Computed values

DFT-r2SCAN run on Fe3SnGe2 [P6/mmm] finished: mean interband ε2 from 800 to 2500 nm = 41
DFT-r2SCAN run on BiPd12Y3 [P4/mmm, tetragonal] finished: mean interband ε2 from 800 to 2500 nm = 26